A Zn atom (bonded to 4 O; to 5 O without the defect; 2.42 Å from the defect) at an O vacancy (charge +2; the missing O was bonded to 1 In, 2 Ga and 1 Zn; nearest metals In at 2.2 Å, Ga at 2.3 Å, Ga at 2.3 Å, Zn at 2.4 Å and Ga at 3.2 Å) in amorphous phase of In-Ga-Zn-O with 1:2:1 cation stoichiometry was studied in r2SCAN (remark: not checked against measurements; a learned potential made the glass; includes a lasting rearrangement of the glass; without the cell's charged background, about 0.2 eV higher per unit of positive charge; with the core hole its sign may differ), where its initial-state Zn 1s binding-energy shift (relative to its element's mean in the defect-free film) equals 0.38 eV and its initial-state Zn 1s binding-energy shift (relative to the same atom without the defect) equals 0.24 eV.

Within r2SCAN+rVV10//rev-vdW-DF2, the decomposition of adsorbed Al(Me-amd)Cl to adsorbed AlCl and adsorbed Me-amd on RuAl(110) terminated by both Al and Ru (Me-amd: N,N'-dimethylacetamidinate) (remark: this method puts whole depositions too far uphill; the slab's lower magnetic state isn't used) is found to have a reaction energy (each species adsorbed separately) of 0.07 eV.

Within transition-state theory on PBEsol with r2SCAN+rVV10's prefactor, In/Ir(111) (single adatom, B step, triangular microfacet) (remark: the same calculation in r2SCAN+rVV10 missed its lab check on barriers) is found to have a rate per path of descending the step by a hop (25 °C) of 1.2e+09 s⁻¹, a rate per path of descending the step by a hop (100 °C) of 4.6e+09 s⁻¹, a rate per path of descending the step by a hop (250 °C) of 2.2e+10 s⁻¹ and a rate per path of descending the step by a hop (400 °C) of 5.2e+10 s⁻¹.

The band of the antisymmetric Hf-O stretch of OH bonded to two Hf (4 modes per cell) on aminated monoclinic HfO2(001) with 3.8 bridging NH2 and 3.8 bridging OH per nm² (supercell cross-section 1.1 nm²) was studied in rev-vdW-DF2 (remark: not checked against measurements; less sure, as it couples to atoms that were held), where its infrared intensity (per cell, field normal to the surface) equals 2.9 km/mol.

F diffusion along the coincidence interface of Rh(111) with two sheets of graphene (matched at 13:16 surface cells, rotated by 13.9°, graphene strained by -1.6% and -1.6%) was studied in RPBE+D4 (remark: the same calculation in r2SCAN missed its lab check; an idealized interface; its electronic state is unsure; its dispersion energy is unsure), where its segregation energy from its most stable site in bulk Rh (negative if bound) equals -3.43 eV.

Within HSE06-D3(BJ)//r2SCAN+rVV10, the etch step (*O)2SiF2 + H2O(g) → (*O)SiF2(OH) + *OH (H2O breaking the Si-O back bond; once the site has reacted with 1 HF) on amorphous SiO2 surface with 4.1 fluorine atoms per square nanometer (Si site with initial bond lengths Si-F 1.56, 1.57 Å and Si-O 1.60, 1.60 Å, breaking the 1.60 Å bond, 1.45 nm² cell) (remark: not checked against measurements; one patch of a glass that a learned potential made; one site of one small amorphous model; the surface is metastable, as it has a lower form) is found to have an adsorption energy before reaction (negative if bound) of -0.41 eV, a reaction energy (from the separated reactants to the product) of -0.37 eV and a reaction energy (from the separated reactants to the product, at the best site found) of -0.43 eV.

Within HSE06 on r2SCAN geometries, molybdenum interstitial in amorphous Ga2O3 (Fermi level at the middle of the band gap) (remark: not checked against measurements; a learned potential made the glass; a higher charge may be more stable; charge or spin leaves the guest in some cells; an electronic state is unsure; this method may prefer other sites) is found to have a most stable charge state of 5 e.

Ag/V(110), single adatom at a close-packed step was studied in PBEsol (remark: the same calculation in r2SCAN+rVV10 missed its lab check on metal adatoms), where its adsorption energy at the step's foot, from the free atom (negative if bound) equals -3.565 eV.

Li on Al's site next to Y on Al's site in wurtzite AlN (space group P63mc) (charge -1, spin 1/2, about Cs symmetry, nucleus: Al with 4 N at 1.84 to 1.91 Å, 1.84 Å from the atom with the most spin, mean of 2 alike) was studied in r2SCAN on HSE06 geometries (remark: the isotropic part lacks core polarization), where its isotropic ²⁷Al hyperfine coupling a equals -24.5 MHz and its axial ²⁷Al hyperfine coupling b (A∥ = a + 2b) equals 0.62 MHz.

Co substituting for Al at the Σ5 (310)[001] symmetric tilt grain boundary in L12 Al3Sc (0.95 solutes per nm² of boundary) was studied in r2SCAN, where its shortest Co-Al distance equals 2.37 Å and its expansion normal to the boundary, relative to the clean one equals -0.08 Å.

the reaction TiCp2* → Ti(Cp)* + (Cp)* on Si/Ti-terminated C54-TiSi2(131) (axes a < b < c) was studied in optB88-vdW//rev-vdW-DF2 (remark: this method puts whole depositions too far uphill; an adsorbate's ring lies on the surface, and has nearly left its metal), where its reaction energy (each species adsorbed separately) equals -0.17 eV.

The band of the antisymmetric C-H stretch of CH2 bonded to C and N (2 modes per cell) at the reacting site before the step O-SiH2(NEt2)* + H2O → O-SiH2(OH)* + HNEt2 (earlier: SiH2(NEt2)2 binds at O-H and loses NEt2 as HNEt2) on amorphous InGaZnO4 surface model (OH coverage = 6.9 nm⁻²) (supercell cross-section 1.2 nm²) was studied in rev-vdW-DF2 (remark: one small patch, and a learned potential made the glass), where its mean length of the stretching bonds equals 1.105 Å.

Within harmonic transition-state theory on rev-vdW-DF2, the dissociation of adsorbed H2O into adsorbed OH and H on the Si/Ti-terminated Ti5Si3(0001) surface (remark: this method missed its lab check on barriers; the program warned about an electronic state) is found to have a log10 of the forward rate constant in s⁻¹ (200 °C) of 10.8, a log10 of the forward rate constant in s⁻¹ (300 °C) of 11.1, a log10 of the forward rate constant in s⁻¹ (400 °C) of 11.3, a log10 of the backward rate constant in s⁻¹ (300 °C, per site at unit coverages) of -13.2 and a log10 of the reaction probability per collision from the gas (300 °C) of 0.0.

Within r2SCAN+rVV10, atomic Br adsorbed on Si(111), with one H on each top Si atom (surface coverage 0.87 /nm²) (remark: some Bader basins are ill defined) is found to have a net Bader charge on the adsorbate of -0.67 e.

Within r2SCAN on HSE06 geometries, Cl on C's site next to Sc on Si's site in 4H-SiC (space group P63mc) (4H polytype, charge +1, spin 1/2, on the quasi-cubic site of C and the quasi-cubic site of Si, about Cs symmetry, nucleus: C with 4 Si at 1.87 to 1.89 Å, 4.37 Å from the atom with the most spin, mean of 2 alike) is found to have a net spin on the atom (in its Voronoi cell) of 0.016 electrons.

one Hf atom on free-standing monolayer 1H-MoTe2 with one Mo vacancy (where it lands) was studied in r2SCAN+rVV10, where its Bader charge of Hf equals 1.66 e and its shortest Hf-Te distance equals 2.82 Å.

The recoil ejection of TiF from the surface of pristine TiN(100) after an uptake of 1.4 F atoms nm⁻² (T = 0 K, supercell area 0.71 nm², one trajectory following a 8.762 eV outward normal recoil of the whole TiF species, with its Ti atom 1.83 Å deeper than the topmost atom and 5 Ti–N bonds to the surface) was studied in r2SCAN molecular dynamics, where its rise of the TiF (at 149.82 fs) equals 3.52 Å.

wurtzite-type GaN with magnesium substituted on 6.25% and tungsten on 2.08% of the cation sites (zero external stress, single Ga44Mg3WN48 SQS cell, lowest-lying free (unconstrained) switching path found, 48-f.u. cell) was studied in r2SCAN (remark: not checked against measurements), where its switching barrier equals 101.3 meV per formula unit.

An O atom (of a hydroxyl; neighbours In at 2.12 Å (which has 6 O), In at 2.26 Å (6 O); H at 0.976 Å; 0.98 Å from the defect) at interstitial H (charge +1; as a hydroxyl; nearest metals Ga at 2.5 Å, In at 2.6 Å, In at 2.7 Å, In at 2.8 Å and In at 2.8 Å) in amorphous In-Ga-Zn oxide (In:Ga:Zn = 3:2:1) (1 eV broadening, energy scale calibrated to ZnO's measured peak) was studied in LAK with a full core hole on r2SCAN geometries (remark: such values missed their lab check; a learned potential made the glass), where its onset of the O K-edge absorption (where the cross-section reaches 0.25 Mb) equals 533.61 eV, its centroid of the O K-edge absorption (over 528 to 548 eV) equals 539.42 eV, its peak energy of the O K-edge absorption (1st of 3 peaks) equals 536.4 eV, its peak energy of the O K-edge absorption (2nd of 3 peaks) equals 539.7 eV and its peak energy of the O K-edge absorption (3rd of 3 peaks) equals 546.6 eV.

β-Si3N4(0001) with 6.0 OH and 6.0 NH per nm², after adsorbing 4.0 HF per nm² (1.50 nm² cell) was studied in r2SCAN+rVV10 (remark: a rebuilt layer, which a real surface needn't reach; the starting surface has a lower form), where its mean Bader charge before the modification (lifted surface N bonded to 1 H of the added atoms) equals -2.01 e and its mean Bader charge after the modification (lifted surface N bonded to 1 H of the added atoms) equals -1.12 e.

Within r2SCAN+rVV10, the ligand transfer F* + Al(C2H5)3 → C2H5* + AlF(C2H5)2, which hands C2H5 to a top In atom (originally bonded to 3 O and 3 F) on fluorinated (111)-oriented slab of bixbyite In2O3 with 3.4 × 10¹⁴ fluorine atoms per cm² (1.78 nm^2 surface supercell) (remark: the reagent may bind far more strongly at the surface's O) is found to have a zero-point correction to the activation barrier (from the adsorbed state) of -0.02 eV and a zero-point correction to the adsorption energy before reaction of 0.01 eV.

An Os atom occupying a Sn lattice site (Os_Sn) in tetragonal rutile SnO2 (total magnetic moment 1 μB for q = +3 and 0 μB for q = +2) was studied in DD-r2SCAN (remark: a lower electronic state was found; such values missed their lab check), where its emission width at 0 K (electron capture at charge +3) equals 0.46 eV.

the surface reaction Ru(acac)2(CO)2* -> Ru(acac)(CO)2* + acac* on the (10-15) surface of Ru precovered with 5.9 CO per nm² (1.69 nm² cell, acac: acetylacetonate) was studied in rev-vdW-DF2 (remark: DFT didn't follow the whole path), where its Ru-O distance in the transition state (breaking bond) equals 4.38 Å, its magnitude of the transition state's imaginary frequency (rigid slab) equals 69 cm-1, its net Bader charge on the adsorbate in the transition state equals -0.82 e and its zero-point correction to the forward barrier equals -0.09 eV.

A Zn atom (bonded to 5 O at 1.96 to 2.19 Å) in amorphous indium-zinc oxide (2:1 In:Zn) (defect-free, melt-quenched sample 4) was studied in r2SCAN (remark: such values missed their lab check; a learned potential made the glass), where its quadrupole coupling C_Q of ⁶⁷Zn equals -18.2 MHz and its field-gradient asymmetry η equals 0.88.